First-principles data

crystal & symmetry & system & theory & remark & segregation energy to the dislocation with E$_F$ at VBM + 0.16 eV, sign chosen so that positive means attraction [eV] & segregation energy to the dislocation with E$_F$ at VBM + 1.11 eV, sign chosen so that positive means attraction [eV] \\
\hline
cubic Si & Fd$\bar{3}$m & Mo on an interstitial site at the Shockley partial with a 30° angle between Burgers vector and dislocation line, Burgers vector 1/6⟨112⟩, line along ⟨110⟩, glide plane (111), core structure: glide set, with its core atoms paired along the line, one defect per 15.4 Å of line & HSE06 on r2SCAN geometries & the same calculation in r2SCAN missed its lab check & 0.18 & 0.08 \\